First-principles data

trigonal ordered Sc0.25Al0.75N(11-20) slab [P3m1], film thickness 6.4 Å
functional: DFT (r2SCAN)
electron affinity: 2.18 eV

orthorhombic MgGeN2 [Pna21], (010) surface, 13.3 Å film
functional: PBE0@PBE
ionization energy: 6.78 eV

B2 PdCu
functional: DFT (PBEsol)
density of states within about 0.4 eV of the Fermi level: 0.653 states/eV per atom

hexagonal ZrNbN2(11-20) slab [P-6m2], film thickness 4.6 Å
functional: DFT (PBE)
surface energy: 2.29 J/m2

γ-Ag5Zn8, Cd at the Zn position (CdZn) (12-fold site), sublattice concentration 1/16
functional: DFT-LDA
remark: doubtful: the k-mesh, or the interpolation on it, may be too coarse
density of states within about 0.4 eV of the Fermi level: 0.196 states/eV per atom

trigonal SnP(11-20) slab [P-3m1], film thickness 6.2 Å
functional: BLYP
remark: doubtful: so small a gap may close between the k-points
computed band gap: 0.04 eV

rhombohedral VTaC2(11-20) slab [R-3m], film thickness 7.7 Å
functional: DFT (PBEsol)
density of states within about 0.2 eV of the Fermi level: 0.649 states/eV per atom

Cs4HfZrI12 [R-3m], neutral Cs vacancy (site 1 of 2), 36-atom cell, from the pure elements
functional: DFT (PBEsol)
defect formation energy: 4.14 eV

monoclinic Ti2GeO6 [C2]
functional: DFT (r2SCAN)
mean distance from Ti to its 4 nearest neighbours: 1.814 Å
mean distance from Ge to its 4 nearest neighbours: 1.748 Å

HfSe2, sheet
functional: DFT (PBE)
electron affinity: 4.94 eV

β-CoGa
functional: DFT (PBE)
energy of formation: -0.25 eV/atom
lab value: formation enthalpy = -71 kJ/mol (B2)

fcc Cu
functional: DFT-LDA
density of states within about 0.4 eV of the Fermi level: 0.323 states/eV per atom

rhombohedral SnZnSe2 [R3m]
functional: PBE+D3(BJ)
remark: doubtful
mean electron mass: 0.16 m_e

rhombohedral GeBi2Te4 [R3m], Sb at the Ge position (SbGe), sublattice concentration 1/4
functional: rev-vdW-DF2
remark: doubtful: it includes the strain energy of another functional's geometry
substitution energy: 0.38 eV

trigonal ordered Cd0.5Zn0.5S(11-20) slab [P3m1], film thickness 3.9 Å
functional: revPBE
electron affinity: 3.26 eV

rhombohedral GaAlO3 [R3c]
functional: DFT (PBE)
mean electronic relative permittivity: 3.836
long-wavelength refractive index (mean over directions): 1.958
birefringence (extraordinary less ordinary index): -0.028